Within transition-state theory on r2SCAN+rVV10, Mo(CO)6 adsorbed on a full inhibitor layer of acetylacetone (enol) (bound by Hacac → C5H7O2* + ½ H2; 3.4 per nm²), less one molecule per cell, on bare TiN(100) slab (surface cell area 1.78 nm², p = 10 Pa) (remark: not checked against measurements; with estimated vibrations) is found to have a log10 of the equilibrium fractional coverage of the molecular (non-dissociated) precursor state at 250 °C, ignoring its reactions of -9.3.
Within transition-state theory on r2SCAN+rVV10, the reaction Mo(CO)6 → Mo(CO)5* + CO at a full inhibitor layer of (dimethylamino)dimethyl(octyl)silane (bound by SiMe2(nOct)(NMe2) + H* → SiC10H23* + C2H7N; 2.8 per nm²), less one molecule per cell, on a-SiO2 slab with 4.1 surface OH per nm² (surface cell area 1.45 nm², p = 10 Pa) (remark: not checked against measurements; one patch of a glass that a learned potential made; the reference layer relaxed to a lower form; the slab has a lower form; with estimated vibrations) is found to have a log10 of the site-normalised net rate (s⁻¹) at 150 °C, parallel reactions not considered of -13.1, a log10 of the site-normalised net rate (s⁻¹) at 250 °C, parallel reactions not considered of -10.7 and a log10 of the site-normalised net rate (s⁻¹) at 350 °C, parallel reactions not considered of -9.1.
Within r2SCAN+rVV10, HfCl4 adsorbed on a full inhibitor layer of benzotriazole (bound by benzotriazole + OH* → C6H4N3* + H2O; 4.2 per nm²), less one molecule per cell, on amorphous HfO2 with 6.7 OH per nm² (1.19 nm² cell) (remark: it binds more strongly between the inhibitors; one patch of a glass that a learned potential made) is found to have a nearest-neighbour distance from the molecule's Cl to surface Hf of 2.85 Å, a shortest Hf–N distance between the molecule and an inhibitor (Hf in the molecule, N in the inhibitor) of 2.29 Å, an elevation of the precursor's Hf above the highest non-hydrogen atom of the undisturbed layer of -1.4 Å and a Bader charge of the adsorbate of -0.09 e.
The reaction C8H18O3P* + H* → C8H18 + HO3P* at a full inhibitor layer of octylphosphonic acid (bound by OctPO3H2 + NH2* → PC8H18O3* + NH3; 4.3 per nm²) on non-crystalline Si3N4 with 4.3 surface NH2 and 4.3 surface NH per square nanometer (1.16 nm² surface unit cell) was studied in r2SCAN+rVV10 (remark: this method missed its lab check on layers' densities and losses; its edge-sharing tetrahedra may be unusually reactive; one patch of a glass that a learned potential made; other bonds change too; the slab has a lower form), where its E_rxn, adsorbed final state equals 2.62 eV, its reaction energy to the separated products equals 3.24 eV and its byproduct desorption energy, E_des equals 0.62 eV.
Within transition-state theory on r2SCAN+rVV10, the reaction MoOCl3* + H2 → MoHOCl2* + HCl on amorphous WO3 with 4.1 OH per nm² (a model of tungsten's native oxide) on which MoOCl4 has reacted with a surface O-H* to give O-MoOCl3* and HCl (surface cell area 1.46 nm², p = 10 Pa) (remark: not checked against measurements; one patch of a glass that a learned potential made; the precursor's own reaction is doubtful; the reference surface relaxed to a lower form) is found to have an Arrhenius activation energy of the reaction from the adsorbed state at 250 °C of 1.27 eV, a log10 of the forward prefactor in s⁻¹ at 250 °C, with the adsorbed state as the initial state of 10.2, a log10(k/s⁻¹) from the adsorbed state at 250 °C of -1.9, a base-10 logarithm of the reverse rate coefficient in s⁻¹ at 250 °C of 7.7, an Arrhenius activation energy for product desorption into the gas phase at 250 °C of 0.26 eV and a log10 A (s⁻¹) for desorption of the gaseous product at 250 °C of 14.4.
Within rev-vdW-DF2//r2SCAN+rVV10, the reaction MoO2Cl2 → MoOCl2* + O* at a full inhibitor layer of aniline (bound by aniline → C6H6N* + ½ H2; 3.3 per nm²) on clean Ru(10-10) surface (0.92 nm² surface unit cell) (remark: not checked against measurements; its electronic state is in doubt; r2SCAN+rVV10's magnetism here may be an artefact; the inhibitors move aside, over an unknown barrier) is found to have a reaction energy to the adsorbed products, relative to the separated reactants of -1.32 eV.
The reaction O-H* + RuCp2 → O-Ru(C5H5)* + CpH (RuCp2 = bis(cyclopentadienyl)ruthenium) on 4H-SiC(0001) with each outermost Si atom capped by a single OH (0.98 nm² surface unit cell) was studied in ωB97M-V//r2SCAN+rVV10 (remark: r2SCAN+rVV10 missed its lab check on barriers; a lower path may exist; on the hexagonally stacked one of this polytype's two terraces), where its ΔE‡ (from the adsorbed state) equals 2.99 eV and its saddle-point energy relative to the isolated reactants equals 2.35 eV.
Tetrakis(dimethylamido)hafnium adsorbed on a full inhibitor layer of 3-hexyne (bound by hexyne + H* → C6H11*; 2.8 per nm²) on wurtzite CoO(0001) with 5.7 bridging OH per nm² (a model of native cobalt oxide) (1.40 nm² surface unit cell) was studied in transition-state theory on optB88-vdW//r2SCAN+rVV10 (remark: not checked against measurements; this method nearly closes the oxide's gap; with estimated vibrations), where its log10 of the rate coefficient for molecular desorption in s⁻¹ at 150 °C equals 10.8 and its log10 of the rate coefficient for molecular desorption in s⁻¹ at 250 °C equals 12.4.
Within ωB97M-V//r2SCAN+rVV10, the reaction O-H* + Ru(EtCp)2 → O-Ru(EtCp)* + EtCpH (Ru(EtCp)2 = bis(ethylcyclopentadienyl)ruthenium) at a full inhibitor layer of (dimethylamino)trimethylsilane (bound by SiMe3(NMe2) + H* → SiC3H9* + C2H7N; 2.5 per nm²), less one molecule per cell, on amorphous Si2N2O (1.7 NH2/nm², 3.4 OH/nm², 3.4 NH/nm²) (1.18 nm² surface unit cell) (remark: not checked against measurements; its edge-sharing tetrahedra may be unusually reactive; one patch of a glass that a learned potential made; the slab has a lower form) is found to have a saddle-point energy relative to the isolated reactants of 2.17 eV, a ΔE‡ (from the adsorbed state) of 3.08 eV, a change in transition-state energy due to the inhibitor (inhibited − uninhibited, most favorable site on each) of 0.73 eV, a reaction energy to the adsorbed products, relative to the separated reactants of 1.54 eV and an E(separated products) − E(separated reactants) of 2.12 eV.
The reaction MoOCl4 → MoOCl3* + Cl* on amorphous InGaZnO4 with 6.9 OH per nm² (1.16 nm² cell, gas at 10 Pa) was studied in transition-state theory on r2SCAN+rVV10 (remark: this method missed its lab check on sticking probabilities; a higher saddle may lie on the way; includes a rearrangement of the surface; one patch of a glass that a learned potential made; other bonds change too; the adsorbed molecule has a nearly broken bond; the product can fall back, so it assumes a further step that takes 1 s; the product may have a lower form; the slab has a lower form), where its log10 of the site-normalised net rate (s⁻¹) at 150 °C, parallel reactions not considered equals -4.1, its log10 of the site-normalised net rate (s⁻¹) at 250 °C, parallel reactions not considered equals -3.4, its log10 of the site-normalised net rate (s⁻¹) at 350 °C, parallel reactions not considered equals -2.9 and its log10 of the site-normalised net rate (s⁻¹) at 450 °C, parallel reactions not considered equals -2.5.
The reaction C11H19O2* + H2 → Hthd + H* at a full inhibitor layer of 2,2,6,6-tetramethyl-3,5-heptanedione (enol) (bound by Hthd → C11H19O2* + ½ H2; 1.3 per nm²) on bare Mo(110) (1.54 nm² cell, gas at 10 Pa) was studied in transition-state theory on optB88-vdW//r2SCAN+rVV10 (remark: r2SCAN+rVV10 missed its lab check on layers' densities and losses; a bond of the adsorbed molecule is much longer than in the gas; a higher saddle may lie on the way), where its log10 of the site-normalised net rate (s⁻¹) at 150 °C, parallel reactions not considered equals -26.9, its log10 of the site-normalised net rate (s⁻¹) at 250 °C, parallel reactions not considered equals -19.9, its log10 of the site-normalised net rate (s⁻¹) at 350 °C, parallel reactions not considered equals -15.2 and its log10 of the site-normalised net rate (s⁻¹) at 450 °C, parallel reactions not considered equals -11.8.
Tetrakis(dimethylamido)hafnium adsorbed on a full inhibitor layer of (dimethylamino)dimethyl(3,3,3-trifluoropropyl)silane (bound by SiMe2(C2H4CF3)(NMe2) → SiC6H13NF3* + CH3*; 1.3 per nm²) on clean W(110) surface (surface cell area 1.48 nm², p = 10 Pa) was studied in transition-state theory on rev-vdW-DF2//r2SCAN+rVV10 (remark: not checked against measurements; the inhibitors move aside, over an unknown barrier; with estimated vibrations), where its log10 of the equilibrium fractional coverage of the molecular (non-dissociated) precursor state at 250 °C, ignoring its reactions equals -6.9.
Within transition-state theory on r2SCAN+rVV10, the reaction Ru(PhEt)(Et-chd·H)* + H2 → RuH(PhEt)(Et-chd·H)* + H* (with that H on an atom that held the fragment) on amorphous TiO2 surface with OH groups at a density of 4.1 nm⁻², following the adsorption step Ru(PhEt)(Et-chd) + O-H* → O-Ru(PhEt)(Et-chd·H)* (surface cell area 1.46 nm², p = 10 Pa) (remark: not checked against measurements; a lower path may exist; one patch of a glass that a learned potential made; the precursor's own reaction is doubtful; with estimated vibrations) is found to have an Arrhenius activation energy of the reaction from the adsorbed state at 250 °C of 1.23 eV and a log10 of the gross forward rate per site in s⁻¹ at 250 °C, not corrected for the reverse reaction of -7.6.
The reaction C5H7O2* + H2O → Hacac + OH* at a full inhibitor layer of acetylacetone (enol) (bound by Hacac → C5H7O2* + ½ H2; 2.4 per nm²) on clean Pt(111) surface (surface cell area 1.67 nm², p = 10 Pa) was studied in transition-state theory on r2SCAN+rVV10 (remark: this method missed its lab check on layers' densities and losses; a higher saddle may lie on the way; other bonds change too), where its base-10 logarithm of the reverse rate coefficient in s⁻¹ at 250 °C equals 5.2.
(cyclopentadienyl)tris(dimethylamido)hafnium adsorbed on a full inhibitor layer of octylphosphonic acid (bound by OctPO3H2 → PC8H18O3* + ½ H2; 5.4 per nm²), less one molecule per cell, on clean Cu(111) surface (surface cell area 1.48 nm², p = 10 Pa) was studied in transition-state theory on rev-vdW-DF2//r2SCAN+rVV10 (remark: not checked against measurements; the reference layer relaxed to a lower form; with estimated vibrations), where its log10 of the equilibrium fractional coverage of the molecular (non-dissociated) precursor state at 250 °C, ignoring its reactions equals -11.0.
The reaction MoCl5 → MoCl4* + Cl* at a full inhibitor layer of (dimethylamino)trimethylsilane (bound by SiMe3(NMe2) + H* → SiC3H9* + C2H7N; 2.7 per nm²) on amorphous MoO3 with 4.1 OH per nm² (a model of molybdenum's native oxide) (1.46 nm² cell) was studied in rev-vdW-DF2//r2SCAN+rVV10 (remark: not checked against measurements; from a constrained structure, not a true saddle; may be too low, as electrons probably enter the slab's coarsely sampled conduction band; one patch of a glass that a learned potential made), where its saddle-point energy relative to the isolated reactants equals 0.37 eV, its ΔE‡ (from the adsorbed state) equals 0.96 eV and its change in transition-state energy due to the inhibitor (inhibited − uninhibited, most favorable site on each) equals 1.11 eV.
Within transition-state theory on rev-vdW-DF2//r2SCAN+rVV10, the reaction [C6H6N]* + MoCl5 → Cl* + [C6H6N]MoCl4 at a full inhibitor layer of aniline (bound by aniline → C6H6N* + H*; 3.6 per nm²) on CoSi2(111) (bare, Si-Co-Si termination) (surface cell area 1.10 nm², p = 10 Pa) (remark: not checked against measurements; an unconfirmed saddle; the adsorbed precursor is ionized, so this holds only at about one per cell; with estimated vibrations) is found to have a log10 of the site-normalised net rate (s⁻¹) at 250 °C, parallel reactions not considered of -10.8, a log10 of the site-normalised net rate (s⁻¹) at 400 °C, parallel reactions not considered of -8.8 and a log10 of the site-normalised net rate (s⁻¹) at 550 °C, parallel reactions not considered of -7.5.